First-principles data

We ran r²SCAN on SrTi2O5 (Pmmn) and found that its E_f is -3.4 eV/atom.